Formula & Case & Theory & Remark & Segregation energy relative to the equivalent site in bulk NiSi (negative if bound), most stable site [eV] \\
\hline
NiSi (MnP-type) (101) twin GB with F interstitials & 0.99 solute atoms per nm² & r2SCAN & not checked against measurements; a lower structure may exist & -2.00 \\